LuNi<sub>2</sub>Sb (P6<sub>3</sub>/mmc)
functional: DFT (PBEsol)
formation enthalpy: -0.6 eV atom⁻¹

LiLaCu<sub>2</sub>P<sub>2</sub> (P-3m1)
functional: hybrid DFT (HSE06)
average DOS within approximately ±0.4 eV of the Fermi level: 0.047 states/eV per atom

YZn<sub>2</sub>Al<sub>2</sub> (P4/nmm)
functional: DFT (r2SCAN)
D<sub>calc</sub>: 4.983 g/cc
average nearest-neighbor distance ⟨d<sub>NN</sub>⟩: 2.610 Å
cell parameter a: 4.125 Å
length of lattice vector c: 10.72 Å
average nearest-neighbor distance around Al (CN = 4): 2.522 Å

ZrSnSi<sub>2</sub>O<sub>8</sub> (P2/c), (2,2) superlattice
functional: rigid-ion Morse (force field)
bulk elastic modulus: 228 GPa